## InMe3 adsorbed on α-cristobalite SiO2(101) with 4.9 single silanols per nm², coverage 0.61 per nm², intact
r2SCAN+rVV10 results
remark: this method missed its lab check
adsorption energy (negative if bound): -0.87 eV